Computed values

When InPtTa [F-43m, No. 216] is calculated with DFT (PBEsol), the c44 is 80.74 GPa, the Hill-averaged Poisson ratio is 0.322, the speed of sound (longitudinal, polycrystalline) is 4.448 km/s, the transverse wave speed cT in a polycrystalline solid is 2.278 km/s and the Debye temperature ΘD from the average sound velocity is 280.9 K.
When Sc4Zr [I4/m, No. 87] is calculated with SevenNet-l3i5 (machine-learned potential), the c44 is 30.97 GPa, the Hill-averaged Poisson ratio is 0.325, the speed of sound (longitudinal, polycrystalline) is 5.137 km/s, the transverse wave speed cT in a polycrystalline solid is 2.616 km/s and the Debye temperature ΘD from the average sound velocity is 302.4 K.